Calculated properties

| Compound | Symmetry | Case | Method | Curie temperature by the fit to orders [K] |
|---|---|---|---|---|
| AgMnIO6 | P312 | transition: Curie | r²SCAN+U fit to orders, Monte Carlo | 29 |